First-principles data

Q: What does BLYP give for La4Ge3 in I-43d (remark: doubtful)?
A: The electronic DOS in a window of about ±0.4 eV centered on the Fermi energy is 0.528 states/eV per atom.